First-principles data

4H-zinc monosulfide (initial space group P63mc, form 2) was studied in rev-vdW-DF2 (remark: doubtful: it includes the strain energy of another functional's geometry), where its total energy with respect to the P63mc structure (form 1) equals 1.25 meV atom⁻¹.